First-principles data

aqueous-phase [MoO₂(C₂H₃O₂)(OH)(H₂O)₂], octahedral, singlet, ligand bound by 1 carboxyl O; ligand, in any protonation state: acetate by ωB97M-V/SMD//B3LYP-D4 with 12 explicit outer waters -> net intrinsic atomic orbital charge of the outer-sphere water molecules 0.23 e
[Cu(C₅H₇O₂)(OH)]− in water, T-shaped, singlet, ligand bound by 2 carbonyl O; ligand, in any protonation state: acetylacetonate by ωB97M-V/SMD//B3LYP-D4 with 12 explicit outer waters -> net intrinsic atomic orbital charge of the outer-sphere water molecules -0.42 e
aqueous-phase [SnCl(OH)(H₂O)₂], disphenoidal, singlet by ωB97M-V/SMD//B3LYP-D4 with 12 explicit outer waters -> net intrinsic atomic orbital charge of the outer-sphere water molecules -0.01 e
aqueous [Ce(C3H3O4)(H2O)7]²⁺, capped square antiprismatic, doublet, ligand bound by 2 carboxyl O, protonated at carboxyl O; ligand, in any protonation state: malonate by ωB97M-V/SMD//B3LYP-D4 with 12 explicit outer waters -> net intrinsic atomic orbital charge of the outer-sphere water molecules 0.53 e
aqueous [In(C6H5O7)(OH)(H2O)2]⁻, octahedral, singlet, ligand bound by 1 alcohol OH and 2 carboxyl O, protonated at coordinated alcohol O; ligand, in any protonation state: citrate by ωB97M-V/SMD//B3LYP-D4 with 12 explicit outer waters -> net intrinsic atomic orbital charge of the outer-sphere water molecules -0.23 e
aqueous [Fe(C₆H₄N₃)(H₂O)₅]⁺ ion, octahedral, quintet, ligand bound by 1 ring N; ligand, in any protonation state: benzotriazole by ωB97M-V/SMD//B3LYP-D4 with 12 explicit outer waters -> net intrinsic atomic orbital charge of the outer-sphere water molecules 0.24 e
aqueous [Mn(C2H3N3)(H2O)5]²⁺, octahedral, sextet, ligand bound by 1 ring N, protonated at ring N; ligand, in any protonation state: 1,2,4-triazole by ωB97M-V/SMD//B3LYP-D4 with 12 explicit outer waters -> net intrinsic atomic orbital charge of the outer-sphere water molecules 0.52 e
aqueous [Ni(C3H4N2)(OH)(H2O)4]⁺, octahedral, triplet, ligand bound by 1 ring N, protonated at ring N; ligand, in any protonation state: pyrazole by ωB97M-V/SMD//B3LYP-D4 with 12 explicit outer waters -> net intrinsic atomic orbital charge of the outer-sphere water molecules 0.16 e
aqueous [VCl₂(H₂O)₄]⁺ ion, octahedral, S = 1 by ωB97M-V/SMD//B3LYP-D4 with 12 explicit outer waters -> net intrinsic atomic orbital charge of the outer-sphere water molecules 0.58 e
[HfF₅(OH)]²⁻(aq), geometry: octahedral, multiplicity: 1 by ωB97M-V/SMD//B3LYP-D4 with 12 explicit outer waters -> net intrinsic atomic orbital charge of the outer-sphere water molecules -0.44 e
[Ga(C₆H₅O₇)(OH)(H₂O)₂]− in water, octahedral, singlet, ligand bound by 1 alcohol O and 2 carboxyl O, protonated at carboxyl O; ligand, in any protonation state: citrate by ωB97M-V/SMD//B3LYP-D4 with 12 explicit outer waters -> net intrinsic atomic orbital charge of the outer-sphere water molecules -0.25 e
aqueous [WO(O2)2(H2O)2], pentagonal bipyramidal, singlet, ligand bound by 4 O; ligand, in any protonation state: peroxide by ωB97M-V/SMD//B3LYP-D4 with 12 explicit outer waters -> net intrinsic atomic orbital charge of the outer-sphere water molecules 0.23 e
aqueous [AgI(H2O)], linear, singlet by ωB97M-V/SMD//B3LYP-D4 with 12 explicit outer waters -> net intrinsic atomic orbital charge of the outer-sphere water molecules 0.10 e
aqueous [CrO3F2]²⁻, trigonal bipyramidal, singlet by ωB97M-V/SMD//B3LYP-D4 with 12 explicit outer waters -> net intrinsic atomic orbital charge of the outer-sphere water molecules -0.42 e
aqueous-phase [RuF(OH)₂(H₂O)₃], oct., spin mult. 2 by ωB97M-V/SMD//B3LYP-D4 with 12 explicit outer waters -> net intrinsic atomic orbital charge of the outer-sphere water molecules 0.07 e
aqueous-phase [Ti(C₆H₁₁NO₄)(OH)₂], octahedral, singlet, ligand bound by 1 alcohol O, 1 alcohol OH, 1 amine N and 1 carboxyl O, protonated at coordinated alcohol O; ligand, in any protonation state: bicinate by ωB97M-V/SMD//B3LYP-D4 with 12 explicit outer waters -> net intrinsic atomic orbital charge of the outer-sphere water molecules -0.08 e
[Zn(CH₅N)(H₂O)₅]2+ cation in aqueous media, octahedral, singlet, ligand bound by 1 amine N; ligand, in any protonation state: methylamine by ωB97M-V/SMD//B3LYP-D4 with 12 explicit outer waters -> net intrinsic atomic orbital charge of the outer-sphere water molecules 0.48 e
aqueous [Pt(C₆H₅N₃)(OH)(H₂O)₂]⁺ ion, square planar, singlet, ligand bound by 1 ring N, protonated at ring N; ligand, in any protonation state: benzotriazole by ωB97M-V/SMD//B3LYP-D4 with 12 explicit outer waters -> net intrinsic atomic orbital charge of the outer-sphere water molecules 0.18 e
[FeCl₃(H₂O)₃]− in water, spin quintet, in an octahedral ligand field by ωB97M-V/SMD//B3LYP-D4 with 12 explicit outer waters -> net intrinsic atomic orbital charge of the outer-sphere water molecules -0.09 e
[Ru(N₂H₄)(H₂O)₅]3+ in water, octahedral, doublet, ligand bound by 1 amine N; ligand, in any protonation state: hydrazine by ωB97M-V/SMD//B3LYP-D4 with 12 explicit outer waters -> net intrinsic atomic orbital charge of the outer-sphere water molecules 0.82 e
[MoO₃(C₂H₃NO₂)]²⁻(aq), trigonal bipyramidal, singlet, ligand bound by 1 O on N and 1 carbonyl O; ligand, in any protonation state: acetohydroxamate by ωB97M-V/SMD//B3LYP-D4 with 12 explicit outer waters -> net intrinsic atomic orbital charge of the outer-sphere water molecules -0.53 e
aqueous [Ru(C6H5O7)(H2O)3], octahedral, doublet, ligand bound by 1 alcohol O and 2 carboxyl O, protonated at carboxyl O; ligand, in any protonation state: citrate by ωB97M-V/SMD//B3LYP-D4 with 12 explicit outer waters -> net intrinsic atomic orbital charge of the outer-sphere water molecules 0.28 e
aqueous [In(C6H15NO3)(H2O)3]³⁺, capped octahedral, singlet, ligand bound by 3 alcohol OH and 1 amine N, protonated at coordinated alcohol O ×3; ligand, in any protonation state: triethanolamine by ωB97M-V/SMD//B3LYP-D4 with 12 explicit outer waters -> net intrinsic atomic orbital charge of the outer-sphere water molecules 0.73 e
[TiF(H₂O)₅]2+ cation in aqueous media, oct., spin mult. 2 by ωB97M-V/SMD//B3LYP-D4 with 12 explicit outer waters -> net intrinsic atomic orbital charge of the outer-sphere water molecules 0.81 e
aqueous-phase [ZrF₃(OH)(H₂O)₄], dodecahedral, S = 0 by ωB97M-V/SMD//B3LYP-D4 with 12 explicit outer waters -> net intrinsic atomic orbital charge of the outer-sphere water molecules 0.08 e
aqueous [Cu(HS)(H2O)4]⁺, square pyramidal, doublet; ligand, in any protonation state: sulfide by ωB97M-V/SMD//B3LYP-D4 with 12 explicit outer waters -> net intrinsic atomic orbital charge of the outer-sphere water molecules 0.41 e
[TiO(C₂H₂O₃)(OH)₂]²⁻(aq), trigonal bipyramidal, singlet, ligand bound by 1 alcohol O and 1 carboxyl O; ligand, in any protonation state: glycolate by ωB97M-V/SMD//B3LYP-D4 with 12 explicit outer waters -> net intrinsic atomic orbital charge of the outer-sphere water molecules -0.68 e
aqueous [Zn(C₆H₅O₃)(H₂O)₄]⁺ ion, octahedral, singlet, ligand bound by 1 carbonyl O and 1 phenolic O; ligand, in any protonation state: maltolate by ωB97M-V/SMD//B3LYP-D4 with 12 explicit outer waters (remark: a structure keeps a stray imaginary mode) -> net intrinsic atomic orbital charge of the outer-sphere water molecules 0.13 e
[CoCl₂(OH)(H₂O)₂]− in water, trigonal bipyramidal, quartet by ωB97M-V/SMD//B3LYP-D4 with 12 explicit outer waters -> net intrinsic atomic orbital charge of the outer-sphere water molecules -0.29 e
aqueous [Cu(NCS)(H2O)3], tetrahedral, singlet, ligand bound by 1 N; ligand, in any protonation state: thiocyanate by ωB97M-V/SMD//B3LYP-D4 with 12 explicit outer waters -> net intrinsic atomic orbital charge of the outer-sphere water molecules 0.16 e
aqueous [Sc(HO₂)(OH)(H₂O)₄]⁺ ion, pentagonal bipyramidal, singlet, ligand bound by 1 O and 1 OH, protonated at coordinated O; ligand, in any protonation state: peroxide by ωB97M-V/SMD//B3LYP-D4 with 12 explicit outer waters -> net intrinsic atomic orbital charge of the outer-sphere water molecules 0.34 e
aqueous [YCl(OH)(H₂O)₆]⁺ ion, dodecahedral, S = 0 by ωB97M-V/SMD//B3LYP-D4 with 12 explicit outer waters (remark: a species may have a lower form) -> net intrinsic atomic orbital charge of the outer-sphere water molecules 0.27 e